Calculated properties

1. Pb$_{5}$SnBr$_{12}$ (space group No. 12): r2SCAN+rVV10 m*$_{DOS}$,h 3.3 m_0, valence band effective density of states N$_{v}$ at room temperature 1.5e+20 per cm³, energy separation between the two highest valence bands 0.48 eV
2. TlSnBr$_{2}$F (space group No. 11): r2SCAN+rVV10 m*$_{DOS}$,h 2.3 m_0, valence band effective density of states N$_{v}$ at room temperature 9e+19 per cm³, energy separation between the two highest valence bands 0.02 eV